Calculated properties

compound & symmetry & case & theory & remark & result & measured \\
\hline
SnAg$_{5}$ & Cmmm, No. 65 & (010) surface, thickness t = 6.0 Å & r²SCAN & - & mean distance to the nearest neighbour 2.902 Å; distance between the film's outermost nuclei 3.933 Å; shortest distance between two atoms 2.902 Å & - \\
Sn$_{3}$InSe$_{4}$ & P4/mmm, No. 123 & (110) surface, thickness t = 14.8 Å & HSE06 & - & work function 4.1 eV & - \\
ordered ZnGe$_{0.5}$Si$_{0.5}$As$_{2}$ & I$\bar{4}$, No. 82 & - & HSE06 & - & hole mass (harmonic mean over directions) 0.188 m_e & - \\
Zn$_{2}$SiF$_{8}$ & C2/m, No. 12 & (010) surface, thickness t = 9.7 Å & r²SCAN & - & ionization energy 8.9 eV & - \\
benitoite-type BaSi$_{4}$O$_{9}$ & - & Si-site Ir (4-fold site), sublattice concentration 1/8 & PBEsol & - & net spin moment of the cell 1 μB; largest spin moment on one atom 0.376 μB & - \\
ordered In$_{0.5}$Al$_{0.5}$N & Pmn2$_{1}$, No. 31 & neutral antisite In on the Al sublattice (site 2 of 2), 32-atom cell, chemical potentials of the pure elements & HSE06 & - & defect formation energy 3.1 eV & - \\
InLaOSe$_{2}$ & Aem2, No. 39 & neutral vacant La site, 30-atom host supercell & HSE06 & doubtful: the moment doesn't fit the electron count, so bands are partly filled on this k-mesh & calculated widest gap near the Fermi level 1.121 eV; calculated gap between filled and empty levels 0.000 eV; net spin moment of the cell 0.505 μB; largest spin moment on one atom 0.148 μB & - \\
Ga$_{3}$BaSi & I4mm, No. 107 & neutral antisite Si on the Ga sublattice (4-fold site), 45-atom host supercell & PBEsol & - & density of states within about 0.4 eV of the Fermi level 0.295 states/eV per atom & - \\
LiLa2MoO6 & P21/c & neutral Mo vacancy, 40-atom cell & HSE06 & - & calculated widest gap near the Fermi level 1.529 eV; calculated gap between filled and empty levels 1.529 eV; net spin moment of the cell 2 μB & - \\
NaO3 & Imm2 & (010) surface, 13.5 Å film & PBEsol & - & work function 5.4 eV & - \\
ZnSe & R3m, No. 160 & Zn-site Ag (site 1 of 3), sublattice concentration 1/12 & HSE06 & - & calculated widest gap near the Fermi level 2.051 eV; calculated gap between filled and empty levels 0.000 eV & undoped ZnSe (phase not stated): band gap = 2.7 eV (300 K, direct; zincblende and wurtzite not distinguished) \\
MgRh2In & Fm-3m & (110) surface, 8.9 Å film & vdW-DF3-opt1 & - & work function 4.5 eV & - \\
HPN$_{2}$ & P2$_{1}$2$_{1}$2$_{1}$, No. 19 & - & HSE06 & doubtful: it includes the strain energy of another functional's geometry & energy of formation -0.4 eV/atom & - \\
LiNaSeO$_{4}$ & I$\bar{4}$, No. 82 & - & r²SCAN & - & volume 15 Å³/atom & - \\
Sn$_{6}$AuPd$_{8}$ & R$\bar{3}$, No. 148 & (11$\bar{2}$0) surface, thickness t = 7.8 Å & BEEF-vdW & doubtful: it includes the strain energy of another functional's geometry & surface energy 0.9 J/m2 & - \\
Al$_{3}$PdCo$_{2}$Zr$_{3}$ & P31m, No. 157 & neutral antisite Al on the Zr sublattice, 27-atom host supercell & r²SCAN & - & mean outward shift of the defect site's first shell of neighbours -0.057 Å; largest shift of a host atom 0.218 Å & - \\
Sn$_{3}$Co$_{2}$Zr$_{3}$ & P$\bar{6}$2m, No. 189 & - & PET-OMat-S (machine-learned potential) & - & volume 19 Å³/atom & - \\
CdAg$_{3}$KC$_{6}$N$_{6}$ & P312, No. 149 & neutral vacant N site, 34-atom host supercell & r²SCAN & - & net spin moment of the cell 1 μB; largest spin moment on one atom 0.437 μB & - \\
Ca2RuAg3O6 & C2/m & Hg substituting for Ag (3-fold site), 1 in 9 & GAM & not the ground state; doubtful: it includes the strain energy of another functional's geometry & substitution energy 0.2 eV & - \\
ZnAl & P4/mmm & Mg substituting for Zn, 1 in 16 & r²SCAN & - & substitution energy 0.0 eV & - \\
ordered LaAs$_{0.5}$Sb$_{0.5}$ & R$\bar{3}$m, No. 166 & - & PBEsol & - & density of states within about 0.4 eV of the Fermi level 0.213 states/eV per atom & - \\
ordered WSnTe$_{1.5}$S$_{2.5}$ & P1, No. 1 & - & LDA & doubtful: the cells may differ in a second way, such as a distortion that only some of them made, so their differences needn't come from the stated change & density of states within about 0.4 eV of the Fermi level 0.473 states/eV per atom & - \\
ordered In$_{0.75}$Ga$_{0.25}$P & R3m, No. 160 & neutral vacant Ga site (site 1 of 2), 48-atom host supercell & PBEsol & - & mean outward shift of the defect site's first shell of neighbours -0.187 Å; largest shift of a host atom 0.676 Å & - \\
Cu$_{3}$Rh$_{3}$Ir & P6$_{3}$/m, No. 176 & (0001) surface, thickness t = 4.3 Å & r²SCAN & - & density of states within about 0.2 eV of the Fermi level 1.218 states/eV per atom & - \\
TaTi$_{3}$C$_{2}$N$_{2}$ & R$\bar{3}$m, No. 166 & Ta-site Nb, sublattice concentration 1/4 & r²SCAN & - & lattice constant a 3.057 Å; lattice constant c 29.92 Å; mean distance from the doped site to its 6 nearest neighbours 2.211 Å; change in volume per atom 0.077 % & - \\
Cs3RbCu2P2 & Pm & Si substituting for P (10-fold site), 1 in 8 & LDA & - & net spin moment of the cell 0.974 μB; largest spin moment on one atom 0.507 μB & - \\
Al$_{2}$Ru & Fddd, No. 70 & (100) surface, thickness t = 3.5 Å & LDA & - & work function 3.9 eV & - \\
Al$_{2}$MnTi & P4/mmm, No. 123 & - & PET-OMat-S (machine-learned potential) & - & energy of formation -0.3 eV/atom & - \\
alpha-quartz SiO$_{2}$ & P3$_{2}$21, No. 154 & Si-site Sb, x_Sb = 16.7% & PBEsol & - & calculated widest gap near the Fermi level 2.716 eV; calculated gap between filled and empty levels 0.272 eV & undoped SiO2 (quartz, P3121): band gap = 9.0 eV (approximate) \\
Al$_{5}$Ni$_{2}$Zr & I4/mmm, No. 139 & - & r²SCAN & - & volume 14 Å³/atom & - \\
AlInS$_{3}$ & Cmc2$_{1}$, No. 36 & - & PET-OMat-S+D3(BJ) (machine-learned potential) & - & lowest optical phonon at the zone centre (negative if imaginary) 42.20 cm⁻¹ & - \\
AuCu5 & P-62m & (10-10) surface, 7.8 Å film & HSE06 & - & work function 4.3 eV & - \\